| Formula | Symmetry | System | Functional | Remark | Result |
|---|---|---|---|---|---|
| pristine hexagonal La2O3(0001) | - | surface O atom (bonded to 4 La; 0.7 Å below the adsorbate-free surface's top heavy atom) beside reacted SiHMe3 (split into C3H9Si (on O) and H (on La)), adsorption density 0.83 nm⁻² | r²SCAN on r²SCAN+rVV10 geometries | other products may be lower; a little less sure, as it converged slowly | O Bader charge (core-hole state, incl. hole charge) -0.84 e |
| interstitial W in amorphous Zr2Al2O7 | - | q = +5, cell-to-cell mean | DD-PBE0 on r²SCAN geometries | not checked against measurements; a learned potential made the glass; a saddle is unconfirmed; a lower path may be missing | diffusion barrier for 10 Å of travel starting at the global-minimum site 8.10 eV |
| Co/Mg(0001) (single adatom, B step, triangular microfacet) | - | - | r²SCAN+rVV10 | this method missed its lab check on metal adatoms; one such structure, met by chance | adsorption energy from the free atom, once it has entered or rearranged the surface -3.689 eV |
| oxygen interstitial close to the amorphous La2O3/amorphous SiO2 interface | - | host: amorphous La2O3, depth from interface 1: 4.4 Å, coordination at charge +2: 2 La + 1 Si, at charge -2: 2 La + 1 Si | HISS | one site in one model; includes a wider rearrangement of the stack; the defect moves or rebonds away from this site; not converged with the cell's size; its depth differs with its charge; the same calculation in HSE06 missed its lab check | effective correlation energy U_eff at charge state +1 -1.27 eV; effective correlation energy U_eff at charge state 0 1.88 eV |
| CoAl | Pm-3m | in biaxial tension in (100), equal strains in the plane, free along its normal | DFT (r2SCAN) | run without spin, though a magnetic state lies lower at the highest stress; past the first instability in r2SCAN | in-plane normal stress along [010] at maximum stress (tension positive) 35.8 GPa; in-plane normal stress perpendicular to [010] at maximum stress (tension positive) 35.8 GPa; min. Co-Co distance at max. stress (neighbors defined at zero strain) 2.59 Å; longest Co–Co bond length at peak stress (bonds as defined in the unstrained crystal) 3.38 Å; min. Al-Al distance at max. stress (neighbors defined at zero strain) 2.59 Å; longest Al–Al bond length at peak stress (bonds as defined in the unstrained crystal) 3.38 Å |
| hydroxylated α-cristobalite SiO2(101) with 4.9 single silanols per nm² | - | reaction O-Mn(EtCp)* + NH3 → O-Mn(NH2)* + EtCpH (co-reactant's ligand exchange; following O-H* + Mn(EtCp)2 → O-Mn(EtCp)* + EtCpH; the grafted Mn is bonded to one O and one OH of the surface), surface cell area 1.63 nm² | ωB97M-V//r²SCAN+rVV10 | not checked against measurements | energy of adsorption before reaction, with negative values for bound states -0.99 eV; reaction energy ΔE, separated reactants → separated products, at the most favorable site found 0.76 eV |
| amorphous In-Ga mixed oxide with a molar In-to-Ga ratio of 1:5 | - | O atom (neighbours Ga at 1.88 Å (which has 5 O), In at 2.01 Å (4 O), In at 2.09 Å (6 O)), quenched, defect-free, sample ID 7, 1 eV broadening applied, energy calibrant: measured ZnO peak | r²SCAN with a full core hole | not checked against measurements; a learned potential made the glass | maximum cross-section σ_max of the 1st of 5 O K-edge absorption peaks 0.42 Mb; peak absorption cross section at the oxygen K edge (2nd peak out of 5) 0.78 Mb; O K-edge XAS peak height (absolute cross section, 3rd of 5 peaks) 0.86 Mb; peak absorption cross section σ_peak at the oxygen K edge (4th peak out of 5) 0.69 Mb; peak absorption cross section σ_peak at the oxygen K edge (5th peak out of 5) 0.47 Mb |
| aqueous conversion of [Zr(C4H5NO4)(OH)2(H2O)2] (pentagonal bipyramidal, singlet, ligand bound by 1 amine N and 2 carboxyl O) to [Zr(C4H5NO4)(OH)2(H2O)] (octahedral, singlet, ligand bound by 1 amine N and 2 carboxyl O) | - | balanced by liquid water; ligand, in any protonation state: iminodiacetate | PBE0-D3(BJ)/SMD//B3LYP-D4 with no outer waters | not checked against measurements | standard-state Gibbs free energy change (25 °C) 3.3 kJ mol⁻¹ |
| (0001) slab in vacuum with 7 cation layers cleaved from bulk wurtzite AlN (space group P6_3mc) | - | 2×2 lateral cell, 3 adsorbed OH⁻ on the positive polar face and 3 H⁺ on the negative one, 1 Ga on Al sites per 33 Å² in the central layers of the film | r²SCAN+rVV10 | not checked against measurements | average bond-vector distortion on doping, cation layer 1 counted from the P⁺ face 0.00 Å; average bond-vector distortion on doping, cation layer 2 counted from the P⁺ face 0.00 Å; average bond-vector distortion on doping, cation layer 3 counted from the P⁺ face 0.02 Å; average bond-vector distortion on doping, cation layer 4 counted from the P⁺ face 0.03 Å; average bond-vector distortion on doping, cation layer 5 counted from the P⁺ face 0.01 Å; average bond-vector distortion on doping, cation layer 6 counted from the P⁺ face 0.00 Å |
| Si | - | As_Si-As_Si, total magnetic moment 0 μB for q = +2 and 1 μB for q = +1 | DD-r²SCAN | the pair isn't bound at some charges; such values missed their lab check | Franck–Condon relaxation energy in charge state +2 after a vertical transition from charge state +1 0.23 eV; Huang–Rhys factor for lattice relaxation after the charge-state change +1 → +2, evaluated in charge state +2 9.2; effective phonon energy at charge +2, +2/+1 configuration coordinate 25 meV; Franck–Condon relaxation energy in charge state +1 after a vertical transition from charge state +2 0.18 eV; Huang–Rhys factor for lattice relaxation after the charge-state change +2 → +1, evaluated in charge state +1 8.9; effective phonon energy at charge +1, +2/+1 configuration coordinate 21 meV |
| interstitial N beneath the Si-terminated (011) surface of MnP-type RhSi | - | axis convention b < a < c, 5.1 N atoms per nm² (4 per cell), most weakly bound atom in the most stable subsurface site at 2.15–4.3 Å, other atoms of the layer left on the surface | rev-vdW-DF2 | - | height of the nitrogen atom over the uppermost atoms of the pristine surface -2.54 Å; nearest-neighbor N–Si distance 1.77 Å; nearest-neighbor N–Rh distance 2.20 Å; distance d_N–N to the nearest neighbouring N of the overlayer 3.60 Å; Bader charge on N -1.88 e |
| interstitial C near the SiO2/4H-SiC interfaces on both polar faces (model 3) | - | depth 5.0 Å in a-SiO2 from interface 2 with the C face (000-1) of 4H-SiC, bonding 1O+1Si (charge +2) and 1O+2Si (charge -2) | hybrid DFT (HSE06) | one site in one model; one charge is only metastable; includes a wider rearrangement of the stack; this method missed its lab check; includes rebonding | optical charge-transition level from charge -1 to 0, relative to the 4H-SiC VBM 1.11 eV; Franck-Condon relaxation energy in charge state 0 after the vertical transition from -1 2.49 eV; configuration coordinate displacement ΔQ for the 0/-1 transition 7.2 amu^½ Å |
| amorphous oxide with a metal composition of In:Ga:Zn = 1:1:2 | - | O atom (bonded to 3 In and 1 Zn at 2.03 to 2.39 Å), defect-free, melt-quenched sample 8 | r²SCAN with semicore states | such values missed their lab check; a learned potential made the glass | C_Q(¹⁷O) 1.99 MHz |
| CH3CH2CH2CH3 adsorbed on Al-terminated Ni2Al3(10-11) | - | - | rev-vdW-DF2 | this method missed its lab check | adsorption energy, with more negative values meaning stronger binding -0.39 eV; energy of formation from CH4(g) and H2(g) 1.56 eV |
| cubic Y2O3 | Ia-3, #206 | Ge_Y-Ge_Y, lowest-energy configuration for each charge state | hybrid DFT (HSE06) | not checked against measurements | minimum eigenvalue of the elastic dipole tensor P(q = +2), electron chemical potential at the VBM (positive for a defect that expands the host) -24.0 eV; elastic dipole tensor, middle principal component, q = +2, EF at VBM, positive if the defect expands the lattice -19.7 eV; P_max(q = +2, EF = E_VBM), largest eigenvalue of the elastic dipole tensor (positive = expansion) -11.4 eV |
| BiSbTe3 | P2/m, #10 | Rh_Bi center, ordered alloy | hybrid DFT (HSE06) | this method missed its lab check | only stable charge state q 0.00 e |
| monoclinic ZrO2 | P21/c | Nb on Zr's site next to interstitial F, charge +1, spin 1/2, about C1 symmetry | PBEsol on HSE06 geometries | a lower, rearranged state exists | integrated spin density summed over all F sites 0.10 electrons; integrated spin density summed over all Nb sites 0.00 electrons; integrated spin density summed over all O sites 0.91 electrons; integrated spin density summed over all Zr sites -0.01 electrons |
| β-Si3N4(0001) slab terminated by 6.0 NH2 and 6.0 NH per square nanometer of surface | - | C atom (in a molecule with no bond to the surface; bonded to 3 H and N; one of 6 alike) of intact adsorbed SiH(NMe2)3, adsorption density 0.67 nm⁻² | PBEsol ΔSCF on r²SCAN+rVV10 geometries | its lab check passed, but had no case like this | binding energy Eb of the carbon 1s level with respect to the vacuum level of the surface without adsorbates (calibrated to one measured line) 290.05 eV |
| W self-diffusion along the Σ5 (001) twist grain boundary in bcc W | - | - | DFT (r2SCAN) | this method missed its lab check | tungsten vacancy formation energy 1.76 eV; E^f_SIA (W) 1.92 eV |
| activated complex for nitrogen diffusion into the aluminum-terminated (100) face of NiAl | - | 10.6 nitrogen adatoms per square nanometer (7 per cell), all left on the surface but the most weakly bound, which is between its best surface site and its best buried site no deeper than 2.15 Å | rev-vdW-DF2 | - | height of the nitrogen atom over the uppermost atoms of the pristine surface -0.01 Å; d_N–N (N atom to closest N) 1.51 Å; nearest-neighbor N–Al distance 1.82 Å; nearest-neighbor N–Ni distance 1.84 Å; distance d_N–N to the nearest neighbouring N of the overlayer 1.51 Å; Bader charge on N -1.22 e |
| HfZrO4 | Pc | vacancy of O next to a vacancy of O, on the O site with 2 Hf + 2 Zr neighbours at a mean 2.19 Å and the O site with 2 Hf + 2 Zr neighbours at a mean 2.19 Å, net spin 1 μB at charge -1 and 0 μB at charge -2, in a metastable form at charge -2 | DFT (r2SCAN) | one charge is never the lowest (negative U); such barriers missed their lab check, and real ones can be far lower | classical electron trapping barrier from configuration-coordinate potential energy curves, defect charge -1 before capture 0.08 eV; electron capture barrier from Marcus theory (initial charge state -1) 0.08 eV |
| interstitial H in amorphous In-La oxide (In:La = 5:1) | - | - | hybrid DFT (HSE06) | a learned potential made the glass; not checked against measurements; a larger cell would probably lower r2SCAN's barrier at some sites | σ of the lowest single-hop energy barrier over sites, metal-bound H → hydroxyl, charge -1 0.40 eV |
| cyclo[C(CH2CH3)(SiI3)CHCHCHCH] adsorbed on Co/Si-terminated CoSi2(110) | - | - | rev-vdW-DF2 | - | ΔE_ZPE,ads 0.01 eV; net atoms-in-molecules (AIM) charge of the adsorbate 0.13 e; Δφ on adsorption at 1.62 nm² per adsorbate -0.79 eV; highest harmonic vibrational frequency of the adsorbate 3134 1/cm |
| bare Mo(110) surface | - | band of the bend of SiH bonded to three Mo (the higher in wavenumber of 2 such; one mode per cell) at the reacting site after the step SiH3(NiPr2) → SiH3* + NiPr2*, 1.1 nm² supercell | rev-vdW-DF2 | not checked against measurements; the product may have lower forms | infrared band strength per cell for out-of-plane polarisation 0.0 km/mol |